transition state of the gas-phase protolysis SiH(N(CH3)2)3 + CH3SH → Si(N(CH3)2)3(SCH3) + H2, singlet PES; ωB97X-D3(BJ); H-H distance (forming bond): 0.92 Å; H-H Mayer bond order (forming bond): 0.46